orthorhombic Ge2N2O in Cmc2_1, orthorhombic ([010] axis strained uniaxially by +1%) was studied in r²SCAN, where its longest O bond length in the first coordination shell equals 1.758 Å and its average transverse strain equals -0.143 %.

orthorhombic PdP2O6 in Pmna, orthorhombic ([100] axis strained uniaxially by -1.5%) was studied in HSE06, where its longest O bond length in the first coordination shell equals 1.588 Å and its average transverse strain equals 0.786 %.

monoclinic OsCs2O2F4 in C2/m, monoclinic ([001] axis strained uniaxially by -2.4%) was studied in r²SCAN, where its longest O bond length in the first coordination shell equals 1.737 Å and its average transverse strain equals 0.608 %.

Within r²SCAN, orthorhombic barium strontium copper oxide BaSrCu3O5 in Amm2, orthorhombic ((001) biaxial strain, ε = -1%) is found to have a longest O bond length in the first coordination shell of 2.028 Å and an out-of-plane strain normal to (001) of 0.831 %.

orthorhombic CuSiO3 in Pmma, orthorhombic ((001) biaxial strain, ε = +1%) was studied in r2SCAN+D3(BJ) (remark: not the ground state), where its longest O bond length in the first coordination shell equals 1.666 Å and its out-of-plane strain normal to (001) equals -1.346 %.

Within r2SCAN+D3(BJ), monoclinic tin oxide Sn2O3 in C2/m, monoclinic ((001) biaxial strain, ε = +2%) is found to have a longest O bond length in the first coordination shell of 2.117 Å and an out-of-plane strain normal to (001) of -0.669 %.

Within r²SCAN, Mg2ZnO3 in Immm is found to have a longest O bond length in the first coordination shell of 2.141 Å.

Within r2SCAN+D3(BJ), beta-V2O5 in P2_1/m, monoclinic ([100] axis strained uniaxially by +1.2%) is found to have a longest O bond length in the first coordination shell of 1.868 Å and an average transverse strain of -0.229 %.

Within HSE06, monoclinic aluminum bismuth oxide AlBiO3 in C2/m, monoclinic ((001) biaxial strain, ε = +2%) is found to have a longest O bond length in the first coordination shell of 2.076 Å and an out-of-plane strain normal to (001) of -1.604 %.

triclinic indium gallium aluminum oxide In5GaAl2O12 in P1, triclinic ((100) biaxial strain, ε = +2%) was studied in r²SCAN (remark: doubtful: the result may have an error that comes from the set-up or the analysis), where its longest O bond length in the first coordination shell equals 2.336 Å.

Within r²SCAN, monoclinic ZrO2 in P21/c (at 15 GPa) is found to have a longest O bond length in the first coordination shell of 2.221 Å and a volumetric change of -9.173 %.

monoclinic hafnium tin oxide HfSnO4 in C2/c, monoclinic ((100) biaxial strain, ε = -0.75%) was studied in r²SCAN, where its longest O bond length in the first coordination shell equals 2.212 Å and its out-of-plane strain normal to (100) equals 0.423 %.